Calculated properties

| compound | space group | system | functional | remark | defect formation energy [eV] |
|---|---|---|---|---|---|
| CaAg₂ | Imma | neutral vacant calcium site, 24-atom cell, Ag-rich | HSE | doubtful: it includes the strain energy of another functional's geometry | 1.50 |